Simulation summary

Q: What does rev-vdW-DF2 give for the band of the umbrella of SiH3 bonded to O (one mode per cell) at the reacting site after the step O-H* + SiH3(NiPr2) → O-SiH3* + HNiPr2 on a-SiO2 surface at a coverage of 4.1 OH/nm² (cell area 1.5 nm²) (remark: not checked against measurements; one small patch, and a learned potential made the glass; the product may have lower forms)?
A: The infrared intensity (per cell, field normal to the surface) is 2.1 km/mol.